splitting of surface-bound BCl into adsorbed boron and chlorine atoms on W(110) by harmonic transition-state theory on r2SCAN+rVV10//rev-vdW-DF2 (remark: the same calculation in rev-vdW-DF2 missed its lab check on barriers) => lg(k_fwd/s⁻¹) at 200 °C 6.4, lg(k_fwd/s⁻¹) at 300 °C 7.4, lg(k_fwd/s⁻¹) at 400 °C 8.1, log10 of the reverse rate constant in s⁻¹ at 300 °C, per site at unit coverages 1.6
reaction Rh(acac)(cod)* → Rh(cyclo[CCH2CH2CHCHCH2CH2CH])(acac)* + H* on Rh(211), acac: acetylacetonate, cod: 1,5-cyclooctadiene by harmonic transition-state theory on rev-vdW-DF2 (remark: this method missed its lab check on barriers) => lg(k_fwd/s⁻¹) at 200 °C 12.5, lg(k_fwd/s⁻¹) at 300 °C 12.7, lg(k_fwd/s⁻¹) at 400 °C 12.8, log10 of the reverse rate constant in s⁻¹ at 300 °C, per site at unit coverages 1.3, log10 of the reactive sticking coefficient at 300 °C 0.0
dissociation of adsorbed Ru(CH2CHCHCH2) into adsorbed Ru(CH2CHCCH2) and H on Ru(10-15) by harmonic transition-state theory on RPBE//rev-vdW-DF2 => lg(k_fwd/s⁻¹) at 200 °C 3.7, lg(k_fwd/s⁻¹) at 300 °C 5.3, lg(k_fwd/s⁻¹) at 400 °C 6.5, log10 of the reverse rate constant in s⁻¹ at 300 °C, per site at unit coverages 6.5
reaction TiF* → Ti* + F* on Si-terminated C54-TiSi2(111) precovered with 8.8 Si per nm², 1.36 nm² cell by harmonic transition-state theory on rev-vdW-DF2 (remark: this method missed its lab check on clean surfaces' barriers; the surface itself rearranges; no saddle was found on the path) => lg(k_fwd/s⁻¹) at 200 °C 3.1, lg(k_fwd/s⁻¹) at 300 °C 4.8, lg(k_fwd/s⁻¹) at 400 °C 6.1, log10 of the reverse rate constant in s⁻¹ at 300 °C, per site at unit coverages 11.5